Computed values

At the HSE06-D3//r2SCAN+rVV10 level, atomic F adsorbed on diamond(111), with one H on each top C atom (coverage 1.14 per nm², reacted: HF (with H from the surface, unbound)) (remark: not checked against measurements; other products may be lower) shows a reactive adsorption energy from the gas (negative if exothermic) of -1.91 eV.
At the HISS level, a single H₂ molecule in an interstitial position in amorphous 1:1 Ga-Zn oxide (mean over sites beside voids) (remark: a learned potential made the glass; not checked against measurements) shows a lowest single-hop barrier for H₂ dissociation into a metal-bound H and a hydroxyl in charge state 0 of 0.75 eV and a lowest single-jump migration energy E_m of H₂ (charge 0) of 0.77 eV.
At the harmonic transition-state theory on RPBE//rev-vdW-DF2 level, the reaction C₂H₄* + O* → CH₂CH* + OH* on the Pt(111) surface shows a log10 of the forward rate constant in s⁻¹ at 200 °C, per site at unit coverages of -1.2, a log10 of the forward rate constant in s⁻¹ at 300 °C, per site at unit coverages of 1.2, a log10 of the forward rate constant in s⁻¹ at 400 °C, per site at unit coverages of 3.0 and a base-10 logarithm of the per-site reverse rate constant in s⁻¹ at 300 °C and unit coverages of 1.9.
At the ωB97M-V/SMD//B3LYP-D4 level, Si–Si bond breaking by H₃PO₄ attack on Si(SiH₃)₂(OH)-SiH₃ in water (cluster model for Si) (direct reaction in 1 M etchant without forming an adduct, 3 extra explicit solvent waters) (remark: this method missed its lab check; the change with temperature is unreliable) shows an effective activation Gibbs energy at 80 °C (maximum rise above the lowest preceding minimum, reactants included) of 133.4 kJ/mol, a log10 of the per-bond transition state theory rate in s⁻¹ at 80 °C in 1 M etchant of -6.9, an effective activation Gibbs energy at 160 °C (maximum rise above the lowest preceding minimum, reactants included) of 151.3 kJ/mol and a log10 of the per-bond transition state theory rate in s⁻¹ at 160 °C in 1 M etchant of -5.3.
At the r²SCAN level, near-interfacial V_O defect with one H atom added, a-HfO₂ on a-In₃GaZn₂O₈ (5.1 Å into the a-HfO₂ from interface 1) (remark: one site in one model; shallow levels aren't counted; the passivant doesn't stay bonded at the defect) shows a stable defect charge from VBM to CBM of amorphous In₃GaZn₂O₈ of 3 e.
According to RPBE//r2SCAN+rVV10, the reaction 1/2 Cl2(g) → Cl(surface) on initially bare W(110), after adsorbing 1.2 Cl per nm² (0.85 nm² cell) (remark: r2SCAN+rVV10 missed its lab check) has a mean energy of reaction for building up this coverage from zero of -2.35 eV.
According to RPBE, a Ru monomer at a triangular-microfacet B step of Ru(0001) with every third edge atom replaced by Zn (remark: functionals disagree on its spin; the added element's arrangement is assumed) has a total-energy difference, adatom at the base of the step minus adatom on the terrace of -0.404 eV.
At the r2SCAN on HSE06 geometries level, a titanium-on-silicon substitution (Ti_Si) in sinoite (disilicon dinitride oxide) (charge -2, spin 1, about C1 symmetry, nucleus: Si with 3 N at 1.64 to 1.75 Å and 1 O at 1.65 Å, 3.13 Å from the atom with the most spin) (remark: this charge is never the stable one; the ground state is unsure; the isotropic part lacks core polarization) shows an isotropic hyperfine constant a(²⁹Si) of -19.3 MHz and an anisotropic ²⁹Si hyperfine constant b (A∥ = a + 2b) of 0.55 MHz.